Computed values

With HSE06, we obtain for BaRh2Sb in R-3m a computed E_gap of 0.0 eV.
Calculations on a (110) film of MgYPt2 (thickness: approx. 7 Å) with HSE03+SOC yield a computed E_gap of 0.0 eV.
With mBJ, we obtain for CsKMg2SbAs in Imm2 a computed E_gap of 2.0 eV.
Calculations on the (110) surface plane of MoNi2Cu in P4/mmm (film thickness 7.3 Å) with LDA yield a computed E_gap of 0.0 eV.
Calculations on the (010) surface plane of Ti3MoC4 in C2/m (film thickness 4.6 Å) with PBEsol yield a computed E_gap of 0.0 eV.
With r2SCAN, we obtain for the (110) surface of MgZr2Ti in P4/mmm (6.4 Å film) a computed E_gap of 0.0 eV.
Calculations on a (110) film of Ta5Mo4Co (thickness ~9 Å, Ru replacing the outermost Co atoms) with HSE06 yield a computed E_gap of 0.0 eV.
With PBEsol, we obtain for the (010) surface plane of KCaBrI2 in P21/m (film thickness 6.9 Å) a computed E_gap of 3.5 eV.